Simulation summary

Compound & Symmetry & Case & Method & Defect formation energy [eV] \\
\hline
BeZnSe2 & Pmc21 & neutral Se vacancy (site 2 of 2), 32-atom cell, from the pure elements & PBEsol & 3.47 \\